First-principles data

1. CaRuGe4 (space group I4/mcm): DFT (r2SCAN) magnetic moment per atom 0.00 μB per atom
2. Rh$_{4}$NbHfB$_{4}$ (space group P1): DFT (r2SCAN) magnetic moment per atom 0.00 μB per atom
3. potassium lead tribromide (KPbBr$_{3}$) (space group Cmcm): r²SCAN+rVV10 magnetic moment per atom 0.00 μB per atom
4. NiSnF6 (space group R-3): r²SCAN+U magnetic moment per atom 0.00 μB per atom
5. NaNbTe₂ (space group #194): r²SCAN+rVV10 magnetic moment per atom 0.00 μB per atom
6. Ca3BN3 (space group P4/mmm): DFT (r2SCAN) magnetic moment per atom 0.00 μB per atom
7. potassium iron trifluoride (KFeF$_{3}$) (space group Pm-3m): DFT (r2SCAN) magnetic moment per atom 0.00 μB per atom
8. lithium cobalt vanadate (LiCoVO$_{4}$) (space group Imma): r²SCAN+U magnetic moment per atom 0.00 μB per atom
9. CeCu2Si2 (space group I4/mmm): DFT-PBE magnetic moment per atom 0.00 μB per atom
10. Ta$_{2}$BiCsO$_{7}$ (space group Amm2): DFT (r2SCAN) magnetic moment per atom 0.00 μB per atom
11. Cs2MnCl6 (space group Fm-3m): r²SCAN+U+rVV10 magnetic moment per atom 0.00 μB per atom
12. bismuth(III) arsenate (BiAsO$_{4}$) (space group P3$_{1}$21): DFT-PBE magnetic moment per atom 0.00 μB per atom
13. CoMnB (space group P-62m): DFT-PBE magnetic moment per atom 1.23 μB per atom
14. CrAlSi (space group P3212): DFT (r2SCAN) magnetic moment per atom 0.33 μB per atom
15. La$_{2}$H$_{3}$Se (space group P-3m1): DFT (r2SCAN) magnetic moment per atom 0.00 μB per atom
16. orthorhombic magnesium germanium nitride (space group Pna2$_{1}$): DFT (r2SCAN) magnetic moment per atom 0.00 μB per atom
17. Ga$_{2}$BaSe$_{4}$ (space group Cccm): HSEsol magnetic moment per atom 0.00 μB per atom
18. CdNaKTe$_{2}$ (space group P-1): DFT-PBE magnetic moment per atom 0.00 μB per atom
19. Y$_{3}$O$_{6}$B (space group R3c): hybrid DFT (HSE06) magnetic moment per atom 0.00 μB per atom
20. KLiAl2S4 (space group P21): r²SCAN+rVV10 magnetic moment per atom 0.00 μB per atom
21. KAsSe$_{2}$ (space group Cc): r²SCAN+rVV10 magnetic moment per atom 0.00 μB per atom
22. BaSrSiO4 (space group Cmc21): DFT (r2SCAN) magnetic moment per atom 0.00 μB per atom
23. potassium hexachloroniobate(V) (KNbCl$_{6}$) (space group I-4): r²SCAN+rVV10 magnetic moment per atom 0.00 μB per atom
24. PdCuCs$_{2}$Br$_{5}$ (space group P4/mmm): r²SCAN+rVV10 magnetic moment per atom 0.00 μB per atom